{"compound": "first transition state in the aqueous cleavage of the Ge-Ge bond of Ge(GeH3)(OH)2-GeH3 (a cluster model of germanium) by HF2⁻", "system": "6 further explicit waters, etchant at 1 mol/L, associative path; at this point: Ge-F forms and 2 H transfers", "method": "ωB97M-V/SMD//B3LYP-D4", "Wiberg index of the scissile Ge–Ge bond to the leaving group": 0.94, "IAO atomic charge at the Ge centre [e]": 0.91, "leaving-germanium IAO charge [e]": 0.28, "bond order (Wiberg) of the nascent Ge–F bond": 0.10}
{"compound": "BH3 adsorbed on Ir(211) precovered with 12.8 F per nm²", "system": "1.09 nm² cell", "method": "rev-vdW-DF2", "remark": "the layer rearranges into a higher form than its reference, and a lower one may exist", "d_min(B–Ir), adsorbate B to surface Ir [Å]": 2.11, "d_min(H–Ir), adsorbate H to surface Ir [Å]": 1.88, "intramolecular B–H bond length of the adsorbed species [Å]": 1.30}
{"compound": "reaction Ru(PhEt)(chd)* + O* → Ru(PhEt)* + cyclo[CH(O)CH2CH2CHCHCH]* on Ru(10-15)", "system": "PhEt: ethylbenzene, chd: 1,3-cyclohexadiene", "method": "rev-vdW-DF2", "remark": "this method missed its lab check; a bond is so stretched that an adsorbate may be little more than its pieces; an adsorbate's ring lies on the surface, and has nearly left its metal; the saddle is only one stage's, and another may be higher; the barrier may be too low, as DFT didn't follow the whole path; the barrier may be far too high, as the path may not begin at the reactant's lowest pose; the path may not begin at the reactant's pose; DFT didn't follow the whole path; the saddle is mainly another motion than the bond's breaking", "ETS − EIS, with the reactants adsorbed separately as the initial state [eV]": 2.79}
{"compound": "rutile TiO2", "space_group": "P42/mnm", "system": "Al on Ti's site next to F on O's site, charge -1, spin 1/2, about C1 symmetry, nucleus: Ti with 6 O at 1.92 to 2.00 Å, 3.57 Å from the atom with the most spin, mean of 2 alike", "method": "PBEsol on HSE06 geometries", "remark": "not checked against measurements", "⁴⁷Ti quadrupolar coupling constant [MHz]": -11.2}
{"compound": "rock-salt MgO", "system": "Ti_{Mg}–H_{i} center, charge 0, spin 1/2, about Cs symmetry, nucleus: Mg with 1 H at 1.84 Å and 6 O at 2.09 to 2.26 Å, 2.87 Å from the atom with the most spin, mean of 2 alike", "method": "DD-PBE0 on HSE06 geometries", "remark": "the isotropic part lacks core polarization", "isotropic part of the ²⁵Mg hyperfine tensor [MHz]": 0.71, "²⁵Mg axial hyperfine parameter b (A∥ = a + 2b) [MHz]": -0.23}
{"compound": "bilayer of PtSSe (S-Pt-Se from the bottom) on PtSSe (Se-Pt-S from the bottom) midway between AcB CaB and AcB AbC stacking", "system": "atomic planes listed from the bottom, A/B/C for anions and a/b/c for cations", "method": "HSE06-D3(BJ) on r2SCAN+rVV10 geometries", "remark": "not checked against measurements; sensitive to the layer spacing, which this method didn't relax", "energy relative to AcB CaB stacking [meV per unit cell]": 41.37}
{"compound": "zinc-blende CdS", "space_group": "F-43m", "system": "Bi on S's site", "method": "DFT (r2SCAN)", "d_min(Bi–S), q = +5 [Å]": 2.57, "Δr(Bi) from the lattice site, q = +5 [Å]": 1.93, "d_min(Bi–S), q = +3 [Å]": 2.66, "Δr(Bi) from the lattice site, q = +3 [Å]": 1.43, "d_min(Bi–Cd), q = +1 [Å]": 2.83, "Δr(Bi) from the lattice site, q = +1 [Å]": 0.02}
{"compound": "InMe3 adsorbed on bare amorphous HfO2", "system": "associative (non-dissociative) adsorption at 0.84 nm⁻²", "method": "r2SCAN+rVV10", "remark": "one small patch, and a learned potential made the glass; at best metastable, as a reacted form is lower in r2SCAN+rVV10", "substrate deformation energy E_def,sub [eV]": 0.98, "deformation energy of the adsorbate [eV]": 1.23, "interaction energy of the strained adsorbate and surface in the distortion/interaction analysis [eV]": -4.07, "non-local van der Waals contribution to the adsorption energy [eV]": -0.59}
{"compound": "rutile SnO2", "system": "Nb_{Sn}–Zn_{Sn} center, charge 0, spin 1/2, about Cs symmetry, nucleus: Zn with 5 O at 2.00 to 2.27 Å, part of the defect, 2.27 Å from the atom with the most spin", "method": "hybrid DFT (HSE06)", "remark": "the isotropic part lacks core polarization", "isotropic part of the zinc-67 hyperfine coupling [MHz]": -5.05, "⁶⁷Zn dipolar hyperfine coupling T (A∥ = a_iso + 2T) [MHz]": -0.19}
{"compound": "COOH adsorbed on the Al/Cu-terminated (001) surface of η2-CuAl, indexed with b < c < a", "method": "optB88-vdW//rev-vdW-DF2", "remark": "the same calculation in rev-vdW-DF2 missed its lab check", "reaction energy to form it from the gases H2O, CH4 and H2 [eV]": 0.55}
{"compound": "interstitial H close to the interfaces between SiO2 and both polar basal faces of 4H-SiC (model 3)", "system": "3.1 Å into a-SiO2 from interface 1 (Si-face 4H-SiC(0001)/SiO2), coordinated by 1 O in charge state +1, by 1 Si in charge state -1", "method": "HISS", "remark": "one site in one model; its rebonding leaves an atom further out short of a bond; the defect moves or rebonds away from this site; its depth differs with its charge; the same calculation in HSE06 missed its lab check", "spacing of the (q/q−1) and (q+1/q) charge transition levels, U_eff = ε(q/q−1) − ε(q+1/q), at q = 0 [eV]": -0.36}
{"compound": "antipolar o-HfO2 (Pbca) with Ce substituted at 6.25% of the cation sites", "system": "epitaxially strained to the (001) plane of the polar phase at +1% biaxial strain, in its own lowest-energy orientation, single Hf30Ce2O64 SQS", "method": "r2SCAN+rVV10", "Q_Bader(Ce), mean [e]": 2.41, "Q_Bader(Hf), mean [e]": 2.73, "Q_Bader(O), mean [e]": -1.36}